* monoclinic BiRbS₄Si(001) surface [P2₁/c, monoclinic], Rb termination above S, from the bulk band edges: hybrid DFT (HSE06) electron affinity 1.8 eV
* Ca5Ga2Sb6 [Pbam], (010) surface, ending in half a plane of Ca over Ca and Sb, from the bulk band edges: hybrid DFT (HSE06) electron affinity 2.8 eV
* tetragonal CaF₄Pd(112) surface [I4/mcm, tetragonal], F termination above 2 F, from the bulk band edges: hybrid DFT (HSE06) electron affinity 3.8 eV
* calcite-type CNiO₃(101̄4) surface, O termination above NiCO, from the bulk band edges: hybrid DFT (HSE06) electron affinity 2.9 eV
* orthorhombic AuKO₂(010) surface [Pmmm, orthorhombic], half a plane of K termination above AuO₂, from the bulk band edges: DFT (r2SCAN) electron affinity 1.4 eV
* clinopyroxene GeMgO₃(001) surface, O termination above 2 O, from the bulk band edges: DFT (r2SCAN) electron affinity 4.0 eV
* C16H26Cu2N4O12 [P-1], (010) surface, ending in H over O (out of HO), 2 H, HO (out of H2O), 4 H (out of 6 H), C, HO (out of H2O) and H, from the bulk band edges: r²SCAN+rVV10 electron affinity 3.8 eV
* delafossite CuO₂Rh(011̄5) surface [R3̄m, rhombohedral], half a plane of Cu termination above RhO₂, from the bulk band edges: DFT (r2SCAN) electron affinity 3.8 eV